Computed values

[r2SCAN] NaLuRuH6 (F-43m): lattice parameter a = 6.886 angstrom
[PBEsol] SiSO (I212121): enthalpy of formation = -1.7 eV/atom